Crystal; Symmetry; Functional; net magnetic moment μ [Bohr magnetons per atom]
Zr5Al2Si; Cmcm; r2SCAN; 0.00